Crystal, Space group, System, Method, Remark, Result
InAlPAs, "R3m, #160", "(11-20) face, film thickness 6.1 Å", WC, -, calculated lowest direct bandgap 0.591 eV
Nb2WMoS8, "Pmm2, #25", "neutral Mo-on-S antisite defect (MoS) (site 2 of 4), 24 atoms per supercell", GFN1-xTB (tight binding), "doubtful: the average over energy may be far from the value at the Fermi level itself, and can even change the other way", DOS near EF (about ±0.4 eV) 0.778 states/eV per atom